At the HSE06 level, the (010) surface of MnFe3Co2 (space group Cmmm) (11.9 Å film) (remark: doubtful: it includes the strain energy of another functional's geometry) shows a surface energy γ of 2.7 J/m2.

According to WC, the (110) surface of VPt (space group P4/mmm) (5.7 Å film) (remark: doubtful: it includes the strain energy of another functional's geometry) has a surface energy γ of 2.9 J/m2.

According to TM, a Sr8MgIn2(010) slab (space group Immm, orthorhombic) (9.6-Å-thick slab) (remark: doubtful: it includes the strain energy of another functional's geometry) has a surface energy γ of 0.6 J/m2.

At the PBEsol level, the (100) surface of V2Al3 (space group P4/m) (9.0 Å film) shows a surface energy γ of 2.2 J/m2.

According to LDA, a SrTcO3(110) slab (space group C2/m, monoclinic) (10.4-Å-thick slab) (remark: doubtful: it includes the strain energy of another functional's geometry) has a surface energy γ of 0.9 J/m2.

At the r2SCAN level, a Ta2W3(10-11) slab (space group R-3m, rhombohedral) (15.0-Å-thick slab) shows a surface energy γ of 3.7 J/m2.

At the mBEEF level, a NbFeNiGa(100) slab (space group I-4m2, tetragonal) (7.7-Å-thick slab) (remark: doubtful: it includes the strain energy of another functional's geometry) shows a surface energy γ of 2.5 J/m2.

According to r²SCAN+rVV10, a (101) slab of argentic fluoride (AgF2) (space group I4/mcm, tetragonal) (11.1-Å-thick slab) (remark: doubtful: the cells may differ in a second way, such as a distortion that only some of them made, so their differences needn't come from the stated change) has a surface energy γ of 0.7 J/m2.

According to SOGGA, an YScCu(110) slab (space group I4mm, tetragonal) (9.4-Å-thick slab) (remark: doubtful: it includes the strain energy of another functional's geometry) has a surface energy γ of 1.2 J/m2.

According to HISS, an Ir3Rh5(110) slab (space group P4/mmm, tetragonal) (5.7-Å-thick slab) (remark: doubtful: it includes the strain energy of another functional's geometry) has a surface energy γ of 3.1 J/m2.

At the r²SCAN+SOC level, a Ta5Ru(110) slab (space group P4/mmm, tetragonal) (9.1-Å-thick slab) (remark: doubtful: it includes the strain energy of another functional's geometry) shows a surface energy γ of 2.8 J/m2.

At the r²SCAN+D3(BJ)-ATM level, a MgBeSe2(010) slab (space group Cm, monoclinic) (5.8-Å-thick slab) shows a surface energy γ of 0.6 J/m2.

According to r2SCAN, a La3Ni7Cu2(100) slab (space group C2/m, monoclinic) (12.3-Å-thick slab) has a surface energy γ of 1.4 J/m2.

According to MACE-MPA-0+D3(BJ) (machine-learned potential), a ScAgSe2(100) slab (space group P212121, orthorhombic) (7.9-Å-thick slab) has a surface energy γ of 0.7 J/m2.

According to r2SCAN, a Li2BaSiTe4(100) slab (space group I-42m, tetragonal) (15.0-Å-thick slab) has a surface energy γ of 0.3 J/m2.

According to MACE-MPA-0 (machine-learned potential), the (100) surface of YInO3 (space group Pnma) (8.7 Å film) has a surface energy γ of 1.2 J/m2.

At the HSE06 level, an YPt2Ga(11-20) slab (space group P63/mmc, hexagonal) (10.8-Å-thick slab) (remark: doubtful: it includes the strain energy of another functional's geometry) shows a surface energy γ of 1.4 J/m2.

At the HSE06 level, the (001) surface of scheelite-type BaMoO4 (space group I41/a) (9.5 Å film) shows a surface energy γ of 0.4 J/m2.

At the MACE-MPA-0 (machine-learned potential) level, the (001) surface of Fe5C2 (space group C2/c) (9.7 Å film) shows a surface energy γ of 2.7 J/m2.

According to r2SCAN, the (100) surface of stannite Cu2CdGeSe4 (space group I-42m) (11.5 Å film) has a surface energy γ of 0.7 J/m2.

At the PET-OMat-S (machine-learned potential) level, a Pb5SSe2Te2(100) slab (space group Immm, orthorhombic) (8.8-Å-thick slab) shows a surface energy γ of 0.2 J/m2.

At the MACE-MPA-0 (machine-learned potential) level, a MgMn2Rh3(101) slab (space group P4/mmm, tetragonal) (11.4-Å-thick slab) shows a surface energy γ of 2.0 J/m2.

At the PET-OMat-S (machine-learned potential) level, the (001) surface of WRu12 (space group Im-3) (3.6 Å film) shows a surface energy γ of 2.6 J/m2.

According to PET-OMAD-S (machine-learned potential), a Zr4RuRh(101) slab (space group P4/mmm, tetragonal) (15.6-Å-thick slab) has a surface energy γ of 2.0 J/m2.

According to r2SCAN, a Ba3Ag2Sn2(010) slab (space group C2/m, monoclinic) (4.9-Å-thick slab) has a surface energy γ of 0.6 J/m2.

According to LDA, a KHg2AlS4(100) slab (space group I222, orthorhombic) (12.8-Å-thick slab) (remark: doubtful: it includes the strain energy of another functional's geometry) has a surface energy γ of 0.5 J/m2.

According to r²SCAN+D3(BJ), the (100) surface of Hf2N2Se (space group Immm) (12.4 Å film) (remark: doubtful: it includes the strain energy of another functional's geometry) has a surface energy γ of 2.0 J/m2.

At the HSE06 level, a Ga4GeSb2Te(100) slab (space group I-42m, tetragonal) (15.1-Å-thick slab) shows a surface energy γ of 0.8 J/m2.

According to HSE06, the (001) surface of VNbO4 (space group C2/m) (6.2 Å film) has a surface energy γ of 0.7 J/m2.

At the HISS level, the (100) surface of InGa4As2Sb3 (space group I-4m2) (8.5 Å film) (remark: doubtful: it includes the strain energy of another functional's geometry) shows a surface energy γ of 0.6 J/m2.

At the r2SCAN level, the (001) surface of ZrPdGe (space group Pnma) (7.7 Å film) shows a surface energy γ of 2.2 J/m2.

According to r2SCAN, a Rb5Cl4I(110) slab (space group I4/mmm, tetragonal) (10.1-Å-thick slab) has a surface energy γ of 0.1 J/m2.